Simulation summary

Q: What does vdW-DF2 give for the (001) surface of BaTiO3 in P21/m (18.9 Å film) (remark: doubtful: it includes the strain energy of another functional's geometry)?
A: The surface energy is 0.43 J/m².

Task: estimate the HSE06 result for Bi on the Sn site (BiSn) in orthorhombic Ag2HgSnSe2Te2 in Fmm2 (1 in every 4 substituted).
Answer: density of states within about 0.4 eV of the Fermi level 0.176 states/eV per atom

Task: estimate the r2SCAN result for Ge on the As site (GeAs) in hexagonal LaPdAs in P63/mmc (1 in every 8 substituted).
Answer: substitution energy 1.04 eV

Q: What does r2SCAN+D3(BJ) give for a sheet of trigonal NbSn2S6 in P-31m (2L)?
A: The density of states within about 0.2 eV of the Fermi level is 0.197 states/eV per atom.

Task: estimate the HSE06 result for the neutral B interstitial (B_i) in tetragonal SrNiGa3 in I4mm (25-atom supercell).
Answer: density of states within about 0.4 eV of the Fermi level 0.330 states/eV per atom

Task: estimate the HISS result for an orthorhombic Y2ScN3(010) slab in Immm (9.5 Å thick layer).
Answer: ionization potential 4.00 eV

Q: What does GAM give for orthorhombic Y3Sc2InN6 in Cmmm (remark: doubtful: it includes the strain energy of another functional's geometry)?
A: The energy of formation is -0.79 eV per atom.

Q: What does r2SCAN+SOC give for monoclinic Ba3Ga2Si4 in C2/m?
A: The density of states within about 0.2 eV of the Fermi level is 0.406 states/eV per atom.